DFT results

Q: What does ωB97M-V//ωB97X-D3(BJ) give for gas-phase ligand exchange between Ni(CH2CHCH2)Cp and SiH<sub>2</sub>Cl<sub>2</sub> to form NiHCp and SiHCl<sub>2</sub>CH<sub>2</sub>CHCH<sub>2</sub> (remark: not checked against measurements; part of the path wasn't followed, so the barrier may be higher)?
A: The activation enthalpy at 298 K (from separated reactants, singlet path) is 75.6 kJ/mol.

Task: estimate the rev-vdW-DF2 result for the band of the Si-Si stretch of Si bonded to two Cl and two Si (mixed with the motion of the slab's own bonds; the lower in wavenumber of 2 such; one mode per cell) at the reacting site after the step SiCl2(g) → SiCl2* (at the two atoms of one dimer (bare Si and bare Si)) on clean (2 × 1) Si(001) surface (computational cell 2.4 nm² in area) (remark: the product may have lower forms).
Answer: mean length of the stretching bonds 2.331 Å

Q: What does rev-vdW-DF2//r2SCAN+rVV10 give for the reaction O-[C3H9Si]* + Hf(OtBu)4 → O-Hf(OtBu)3* + [C3H9Si]OtBu (Hf(OtBu)4 = tetrakis(tert-butoxo)hafnium) at a full inhibitor layer of (dimethylamino)trimethylsilane (bound by SiMe3(NMe2) + H* → SiC3H9* + C2H7N; 2.8 per nm²), less one molecule per cell, on non-crystalline SiO<sub>2</sub> with 4.1 surface OH groups per square nanometer (1.45 nm² of surface per supercell) (remark: not checked against measurements; one patch of a glass that a learned potential made; the slab has a lower form)?
A: The transition-state energy (relative to the separated reactants) is 2.37 eV, the activation barrier (from the adsorbed state) is 3.19 eV, the reaction energy (from the separated reactants to the adsorbed products) is 1.91 eV and the reaction energy (from the separated reactants to the separated products) is 0.15 eV.

Q: What does ωB97M-V//ωB97X-D3(BJ) give for the gas-phase dissociation InCl2(NH3)⁻ → InCl(NH3)⁻ (as loosely held pieces) + Cl (remark: not checked against measurements)?
A: The dissociation energy at 0 K is 4.85 eV.

Task: estimate the optB88-vdW//rev-vdW-DF2 result for cyclo[C(CHCH)CCHCHCHCH] adsorbed on Mo(321) (remark: the same calculation in rev-vdW-DF2 missed its lab check).
Answer: formation energy (against CH4(g) and H2(g)) 6.39 eV

Q: What does r²SCAN give for a Zn atom (bonded to 3 O; to 4 O without the defect; 2.54 Å from the defect) at an O vacancy (charge +2; the missing O was bonded to 1 Ga and 2 Zn; nearest metals Zn at 2.4 Å, Zn at 2.5 Å, Ga at 2.7 Å, In at 2.9 Å and Ga at 3.4 Å) in amorphous In-Ga-Zn oxide (In:Ga:Zn = 5:1:3) (remark: not checked against measurements; a learned potential made the glass; without the cell's charged background, about 0.2 eV higher per unit of positive charge; with the core hole its sign may differ)?
A: The initial-state Zn 1s binding-energy shift (relative to its element's mean in the defect-free film) is 0.80 eV and the initial-state Zn 1s binding-energy shift (relative to the same atom without the defect) is 0.93 eV.

Task: estimate the transition-state theory on rev-vdW-DF2//r2SCAN+rVV10 result for the reaction [C2H5O]* + HfCl4 → Cl* + [C2H5O]HfCl3 at a full inhibitor layer of ethanol (bound by EtOH → C2H5O* + ½ H2; 6.7 per nm²), less one molecule per cell, on bare (100) face of TiN (1.78 nm² surface unit cell, gas-phase pressure of 10 Pa) (remark: not checked against measurements; in the adsorbed product the ligand only bridges to the surface; with estimated vibrations).
Answer: Arrhenius activation energy of desorption of the gaseous product (250 °C) 1.10 eV and log10 of the rate constant of desorption of the gaseous product in s⁻¹ (250 °C) 8.2

Task: estimate the r²SCAN result for o-HfO<sub>2</sub> (Pca21) with 12.5 cation % Al filled layer by layer into adjacent cation planes stacked along [001] and compensating vacancies at 3.12% of the O positions (0 GPa, relaxed Hf<sub>28</sub>Al<sub>4</sub>O<sub>62</sub> supercell, single domain, 1-axis on the long axis, 3-axis on the polarization vector as defined from cubic fluorite) (remark: not checked against measurements).
Answer: elastic constant C11 264 GPa, elastic constant C22 379 GPa, elastic constant C33 381 GPa, elastic constant C23 125 GPa, elastic constant C13 67 GPa and elastic constant C12 107 GPa

Q: What does ωB97M-V/SMD//B3LYP-D4 give for the aqueous-phase HF attack that cleaves the Hf–O bond of the Hf-silicate model cluster HfF<sub>3</sub>-OSi(OH)<sub>3</sub> (3 extra explicit H2O, [etchant] = 1 M, incoming ligand coordinates to the metal first) (remark: this method missed its lab check; includes the metal's uptake of water; the metal may hold too few waters; forms with a further bridge, which can be much lower, were left out)?
A: The electronic energy of the third intermediate relative to the separated reactants (with the bond whole and a new group other than water on the metal) is -157.5 kJ/mol, the electronic energy of the fourth transition state relative to the separated reactants (Hf-O breaks) is -144.0 kJ/mol and the electronic energy of the product complex relative to the separated reactants is -163.3 kJ/mol.

Q: What does RPBE on rescaled r2SCAN geometries give for a freestanding nanowire (growth direction [100], diameter 1.21 nm) of TiSi<sub>2</sub> (space group Fddd) (a < b < c setting, 39 atoms per wire unit cell, composition Ti<sub>13</sub>Si<sub>26</sub>) (remark: this method missed its lab check on elements' work functions; partly reconstructed from the ideal cut)?
A: The work function is 4.05 eV.

Q: What does transition-state theory on r2SCAN+rVV10 give for the reaction MoO2Cl2 → MoO2Cl2* (between the inhibitors) at a full inhibitor layer of pyridine (bound by pyridine → C5H4N* + ½ H2; 4.7 per nm²), less one molecule per cell, on W(110) (clean surface) (1.48 nm² surface unit cell, gas-phase pressure of 10 Pa) (remark: not checked against measurements; from a constrained structure, not a true saddle; the inhibitors move aside, over an unknown barrier; the top may be a constrained point on the way into the layer; with estimated vibrations)?
A: The log10 of the net rate per site in s⁻¹, ignoring competing reactions (250 °C) is -0.2, the log10 of the net rate per site in s⁻¹, ignoring competing reactions (400 °C) is 2.8 and the log10 of the net rate per site in s⁻¹, ignoring competing reactions (550 °C) is 4.0.

Q: What does r2SCAN+rVV10 give for PEt3 adsorbed on hydroxylated α-Al2O3(0001), with 15.3 bridging OH per nm² (coverage 0.73 per nm², intact)?
A: The shortest nonbonded distance from adsorbate P to surface H is 2.48 Å.

Q: What does LDA on r2SCAN geometries give for slip by 1/2[1-10] on the (111) plane in AlSb (space group F-43m) (shuffle plane, 2% in-plane biaxial tension) (remark: not checked against measurements)?
A: The unstable stacking fault energy (also relaxed sideways) is 814 mJ/m².

Q: What does HSE06 (partly with r2SCAN force constants) + T-matrix and Boltzmann transport give for a hydrogen-for-nitrogen substitution in wurtzite AlN (defects of charge +2 at 1 × 10²⁰ cm⁻³, no scattering by free electrons or holes) (remark: the same calculation in r2SCAN missed its lab check on dopants that give free carriers; the defect's scattering is probably a little low)?
A: The lattice thermal conductivity at 300 K (perpendicular to c) is 167 W/(m K) and the lattice thermal conductivity at 300 K (along c) is 153 W/(m K).

Q: What does r2SCAN+rVV10 give for Be and Sn co-doped wurtzite GaN (16.7% and 16.7% of cation sites, respectively) (zero external stress, random alloy modelled by one Ga<sub>32</sub>Be<sub>8</sub>Sn<sub>8</sub>N<sub>48</sub> SQS) (remark: not checked against measurements)?
A: The electromechanical coupling kt² is 2.0 %.

Q: What does r2SCAN+rVV10 give for the reaction [C2H5O]* + Ru(EtCp)2 → EtCp* + [C2H5O]Ru(EtCp) (Ru(EtCp)2 = bis(ethylcyclopentadienyl)ruthenium) at a full inhibitor layer of ethanol (bound by EtOH + OH* → C2H5O* + H2O; 4.5 per nm²), less one molecule per cell, on hydroxylated monoclinic ZrO2(-111), with 4.5 bridging OH per nm² (1.33 nm² cell) (remark: not checked against measurements; a higher saddle may lie on the way; from a constrained structure, not a true saddle; the constraint may raise the top)?
A: The transition-state energy (relative to the separated reactants) is 3.01 eV and the activation barrier (from the adsorbed state) is 3.92 eV.